r2SCAN with HSE06 band edges run on MgZn3Se4 [I-42m], Al_Mg center, in the growth environment that most promotes this defect finished: formation energy with Fermi level in mid gap = -0.40 eV